* vitreous SiO2, one He atom, bottleneck of one cell, ring = 9 Si + 9 O, d(bottleneck center–nearest atom) = 2.63 Å in the unperturbed host, guest–host d_min = 2.66 Å for He···O: r2SCAN on r2SCAN+rVV10 geometries (remark: not checked against measurements; a learned potential made the glass) percolation barrier for permeation through the glass, measured from the free gas 0.05 eV, diffusion barrier (highest point on the lowest-barrier path through the glass, relative to the lowest-energy site) 0.05 eV
* porous organosilica glass (SiCOH) with Me/Si = 2/3 (simulation cell: Si27C18O45H54), one H2O molecule, one amorphous cell, at the diffusion path's bottleneck, nearest atom 1.65 Å from its center in the gas-free matrix, minimum penetrant–matrix distance H–H 2.36 Å: PBE0-D3(BJ) on r2SCAN+rVV10 geometries (remark: the same calculation in r2SCAN+rVV10 missed its lab check on average over such films; the glass is a bond-switching model; a lower path may be missing) percolation barrier for permeation through the glass, measured from the free gas -0.23 eV, diffusion barrier (highest point on the lowest-barrier path through the glass, relative to the lowest-energy site) 0.16 eV
* hydrogen-free a-SiOC containing 9 at.% carbon (Si42C10O64 cell), one CO molecule, guest in the ring of 10 Si, 1 C and 9 O forming one cell's bottleneck, centered 2.35 Å from the nearest atom of the guest-free glass, with a closest C–O contact of 2.55 Å: r2SCAN+rVV10 (remark: not checked against measurements; the glass is a bond-switching model; for the intact gas, which may also react with the glass) percolation barrier for permeation through the glass, measured from the free gas 0.48 eV, diffusion barrier (highest point on the lowest-barrier path through the glass, relative to the lowest-energy site) 0.82 eV, zero-point energy (ZPE) correction to the energy barrier for permeation 0.05 eV
* vitreous Si4O5N2, one HCl molecule, one amorphous cell, at its Si8N4O4 ring bottleneck, nearest atom 1.86 Å from the center in the gas-free matrix, minimum penetrant–matrix distance H–O 2.03 Å: PBE0-D3(BJ) on r2SCAN+rVV10 geometries (remark: not checked against measurements; a learned potential made the glass; for the intact gas, which may also react with the glass) percolation barrier for permeation through the glass, measured from the free gas 2.74 eV, diffusion barrier (highest point on the lowest-barrier path through the glass, relative to the lowest-energy site) 3.01 eV
* fluorosilicate glass (SiOF) with 7% F (modelled as Si36F8O68), one Ne atom, at one cell's bottleneck, centred 2.44 Å from the nearest atom of the undisturbed glass, closest contact Ne to F 2.61 Å: PBE0-D3(BJ) on r2SCAN+rVV10 geometries (remark: not checked against measurements; the glass is a bond-switching model; the top is approximate, as no saddle converged) percolation barrier for permeation through the glass, measured from the free gas 0.08 eV, diffusion barrier (highest point on the lowest-barrier path through the glass, relative to the lowest-energy site) 0.16 eV
* BPSG with an atomic ratio B:P:Si = 3:2:14 (modeled as Si28B6P4O75), one NO molecule: PBE0-D3(BJ) on r2SCAN+rVV10 geometries (remark: not checked against measurements; the glass is a bond-switching model; the search can miss sites where the gas takes an electron or reacts) median Ea for permeation (highest transition state on the easiest route through the glass vs. the free gas, n = 5 cells) 0.68 eV, median diffusion activation energy ED (5 cells, maximum along the most favourable pathway through the glass, measured from the most stable site) 0.92 eV
* a-SiCN:H (21 at.% H, Si46N32C26H28), one He atom, in the ring of 9 Si, 5 C and 4 N atoms forming one cell's bottleneck, centered 1.21 Å from the closest atom of the undeformed glass, with a closest contact of 1.74 Å between He and H: PBE0-D3(BJ) on r2SCAN+rVV10 geometries (remark: not checked against measurements; the glass is a bond-switching model; bonds of the glass change) percolation barrier for permeation through the glass, measured from the free gas 1.06 eV, diffusion barrier (highest point on the lowest-barrier path through the glass, relative to the lowest-energy site) 1.09 eV
* vitreous HfO2, one Kr atom, diffusion bottleneck in one simulation cell, ring of 6 Hf + 6 O, center 0.51 Å from the nearest unperturbed host atom, closest contact d(Kr–Hf) = 2.55 Å: PBE0-D3(BJ) on r2SCAN+rVV10 geometries (remark: not checked against measurements; a learned potential made the glass; bonds of the glass change; one of the path's saddles is unconfirmed, so the barrier may be too low; a lower path may be missing) percolation barrier for permeation through the glass, measured from the free gas 6.32 eV, diffusion barrier (highest point on the lowest-barrier path through the glass, relative to the lowest-energy site) 4.20 eV
* vitreous HfSiO4, one H2O molecule, at the limiting aperture of a single model cell, centered 1.37 Å from the closest atom of the undeformed glass, with a nearest contact of 1.70 Å from diffusant H to network O: r2SCAN on r2SCAN+rVV10 geometries (remark: not checked against measurements; a learned potential made the glass; bonds of the glass change; for the intact gas, which may also react with the glass; the barrier is only a lower bound for its path) percolation barrier for permeation through the glass, measured from the free gas 0.55 eV, diffusion barrier (highest point on the lowest-barrier path through the glass, relative to the lowest-energy site) 1.59 eV
* organosilicate glass (SiCOH) with one methyl group to each Si (modelled as Si22C22O33H66), one H2 molecule, at one cell's bottleneck, centred 2.13 Å from the nearest atom of the undisturbed glass, closest contact H to H 2.26 Å: r2SCAN on r2SCAN+rVV10 geometries (remark: not checked against measurements; the glass is a bond-switching model) percolation barrier for permeation through the glass, measured from the free gas 0.21 eV, diffusion barrier (highest point on the lowest-barrier path through the glass, relative to the lowest-energy site) 0.24 eV
* a-SiCN:H (39 at.% H, Si36N22C28H54), one Kr atom: PBE0-D3(BJ) on r2SCAN+rVV10 geometries (remark: not checked against measurements; the glass is a bond-switching model) median Ea for permeation (highest transition state on the easiest route through the glass vs. the free gas, n = 5 cells) 0.84 eV, median diffusion activation energy ED (5 cells, maximum along the most favourable pathway through the glass, measured from the most stable site) 1.01 eV
* non-crystalline SiBCN with 8 atom % H (represented by Si28B24N54C8H10), one NH3 molecule, at the bottleneck of one cell, ring of 4 Si, 5 B and 9 N atoms, centered 1.65 Å from the nearest atom of the unperturbed glass, shortest contact N–H 1.84 Å: r2SCAN on r2SCAN+rVV10 geometries (remark: not checked against measurements; the glass is a bond-switching model; for the intact gas, which may also react with the glass; a lower path may be missing) percolation barrier for permeation through the glass, measured from the free gas 0.40 eV, diffusion barrier (highest point on the lowest-barrier path through the glass, relative to the lowest-energy site) 1.53 eV